When the band of the O-H stretch of OH bonded to Hf (the 3rd highest in wavenumber of 3 such; one mode per cell) at the reacting site before the step Hf-O-H* + Zr(NMe2)4 → Hf-O-Zr(NMe2)3* + HNMe2 (earlier: HfCl4 binds at O-H and loses Cl as HCl, then H2O replaces the grafted group's Cl with OH, releasing HCl (three times)) on alpha-cristobalite SiO2 (101) surface carrying 4.9 × 10¹⁴ single silanols/cm² (supercell cross-section 1.6 nm²) is calculated with r2SCAN+rVV10 (remark: not checked against measurements), the IR band intensity per simulation cell (electric field along the surface normal) is 20 km/mol. When the band of the bend of NH bonded to two Si (the highest in wavenumber of 4 such; one mode per cell) at the reacting site after the step N-H* + SiCl4 → N-SiCl3* + HCl on β-Si3N4(0001) with 6.0 NH2 and 6.0 NH per nm² (1.5 nm² cell) is calculated with DFT-PBEsol (remark: not checked against measurements; the product may have lower forms; rough, from few k-points), the absolute IR intensity A per cell (E ∥ surface, both directions summed) is 53 km/mol. When the band of the bend of SiH bonded to three Si (8 modes per cell) at the reacting site after the step Si-H* + SiMe3(NMe2) → Si-SiMe3* + HNMe2 on fully H-covered Si(111) surface (one terminal H per first-layer Si) (supercell cross-section 1.2 nm²) is calculated with DFT-PBEsol (remark: not checked against measurements; the product may have lower forms; rough, from few k-points), the absolute IR intensity A per cell (E ∥ surface, both directions summed) is 2200 km/mol.